At the the RPA on formation and cohesion (on PBEsol's orbitals) level, InPtSc (P-62m) (remark: from fcc In) shows a RPA-calculated E_form of -0.97 eV/atom.
At the the RPA on formation and cohesion (on PBEsol's orbitals) level, YB2C2 (P4/mbm) shows a RPA-calculated E_form of -0.55 eV/atom and an E_coh (RPA) of 6.33 eV/atom.
At the the RPA on formation and cohesion (on PBEsol's orbitals) level, NiGa2 (Fm-3m) shows a RPA-calculated E_form of -0.30 eV/atom.
At the the RPA on formation and cohesion (on PBEsol's orbitals) level, YCaLiF6 (C2/c) shows a RPA-calculated E_form of -3.96 eV/atom and an E_coh (RPA) of 5.14 eV/atom.
According to the RPA on formation and cohesion (on PBEsol's orbitals), molybdenum dinitride (P63/mmc) has a RPA-calculated E_form of -0.19 eV/atom and an E_coh (RPA) of 5.54 eV/atom.
According to the RPA on formation and cohesion (on PBEsol's orbitals), aluminium diboride (P6/mmm) has a RPA-calculated E_form of -0.05 eV/atom and an E_coh (RPA) of 4.79 eV/atom. In the lab, it shows a formation enthalpy of -16 kcal/mol (298 K).
According to the RPA on formation and cohesion (on PBEsol's orbitals), LiVN2 (Pna21) has a RPA-calculated E_form of -0.74 eV/atom and an E_coh (RPA) of 4.77 eV/atom.
According to the RPA on formation and cohesion (on PBE's orbitals), yttrium disilicide (P6/mmm) has a RPA-calculated E_form of -0.51 eV/atom and an E_coh (RPA) of 4.78 eV/atom.
At the the RPA on formation and cohesion (on PBE's orbitals) level, LiPN2 (I-42d) shows a RPA-calculated E_form of -0.83 eV/atom and an E_coh (RPA) of 4.44 eV/atom.
At the the RPA on formation and cohesion (on PBEsol's orbitals) level, Sn2CsBr5 (I4/mcm) (remark: from white Sn) shows a RPA-calculated E_form of -1.21 eV/atom.
At the the RPA on formation and cohesion (on PBEsol's orbitals) level, SnNi2Y2 (P4/mbm) (remark: from white Sn) shows a RPA-calculated E_form of -0.63 eV/atom.
At the the RPA on formation and cohesion (on PBEsol's orbitals) level, PtYAs (P63mc) (remark: from grey As) shows a RPA-calculated E_form of -1.31 eV/atom.
According to the RPA on formation and cohesion (on PBEsol's orbitals), PtSc2Li (Fm-3m) has a RPA-calculated E_form of -0.75 eV/atom.
According to the RPA on formation and cohesion (on PBEsol's orbitals), FeB-type titanium monosilicide (remark: from hcp Ti) has a RPA-calculated E_form of -0.71 eV/atom. When it is measured, the formation enthalpy is -159 kJ/mol.
According to the RPA on formation and cohesion (on PBEsol's orbitals), Cs2AgSbCl6 double perovskite (Fm-3m) has a RPA-calculated E_form of -1.45 eV/atom and an E_coh (RPA) of 2.75 eV/atom.
According to the RPA on formation and cohesion (on PBEsol's orbitals), AlTcTi2 (P4/mmm) (remark: from hcp Ti) has a RPA-calculated E_form of -0.51 eV/atom.
At the the RPA on formation and cohesion (on PBEsol's orbitals) level, Cu2YSi2 (I4/mmm) shows a RPA-calculated E_form of -0.60 eV/atom and an E_coh (RPA) of 4.43 eV/atom.
At the the RPA on formation and cohesion (on PBEsol's orbitals) level, NbTiSi (P-62m) (remark: from hcp Ti) shows a RPA-calculated E_form of -0.68 eV/atom.
According to the RPA on formation and cohesion (on PBEsol's orbitals), AlCuPt2 (P4/mmm) has a RPA-calculated E_form of -0.74 eV/atom.
According to the RPA on formation and cohesion (on PBEsol's orbitals), ScNi4Cd (F-43m) has a RPA-calculated E_form of -0.36 eV/atom.
According to the RPA on formation and cohesion (on PBE's orbitals), perovskite PdSrH3 has a RPA-calculated E_form of -0.48 eV/atom and an E_coh (RPA) of 2.90 eV/atom.
According to the RPA on formation and cohesion (on PBEsol's orbitals), ZrZnAl2 (P42/mmc) (remark: from hcp Zr) has a RPA-calculated E_form of -0.51 eV/atom.
At the the RPA on formation and cohesion (on PBEsol's orbitals) level, Heusler SnCuRh2 (Fm-3m) (remark: from white Sn) shows a RPA-calculated E_form of -0.42 eV/atom.
At the the RPA on formation and cohesion (on PBEsol's orbitals) level, VMgCaN3 (Cc) shows a RPA-calculated E_form of -1.04 eV/atom and an E_coh (RPA) of 4.77 eV/atom.